First-principles data

| Compound | Space group | System | Theory | Result |
|---|---|---|---|---|
| Mg₆SSeTe₄ | #156 | under +1.12% shear between [0001] and [112̄0] | SCAN0 | computed smallest direct gap 3.631 eV |
| AlAuGeSe₄ | #82 | at the lattice parameters of AuAlSiSe₄ | MS2 | computed smallest direct gap 1.262 eV |
| ordered Cd₀.₂₅Hg₀.₂₅Zn₀.₅Se | #6 | - | PBEsol | computed smallest direct gap 0.268 eV |
| Al4GaAs5 | I-4 | - | MGGAC | computed smallest direct gap 2.742 eV |
| Ca₃WO₆ (tricalcium tungstate) | #225 | at 3 GPa | MS2 | computed smallest direct gap 3.106 eV |
| TaCs₂OI₅ | #107 | - | GW (G0W0 from HSE06) | computed smallest direct gap 3.402 eV |
| C6H14F2N2O10Sn2 | P-1 | at 3 GPa | HSE06 | computed smallest direct gap 3.649 eV; hole mass (harmonic mean over directions) 1.945 m_e |
| Mg₃Be₃SeTe₅ | #156 | - | SCAN+rVV10 | computed smallest direct gap 2.562 eV |
| CsInMo2O8 | P-3m1 | - | RS-DDH | computed smallest direct gap 7.443 eV |
| C₄H₉N₇ | #11 | - | HSE06+D3(BJ) | computed smallest direct gap 6.734 eV |
| Ga5N3O3 | Pmm2 | - | HSE06 | computed smallest direct gap 3.256 eV |
| Bi₂O₂Se (bismuth oxyselenide) | #139 | -1.5% axial strain in the [100] direction | r²SCAN0 | computed smallest direct gap 3.105 eV; energy relative to the unstrained cell 1.832 meV/atom; uniaxial stress, positive in tension -2.138 GPa |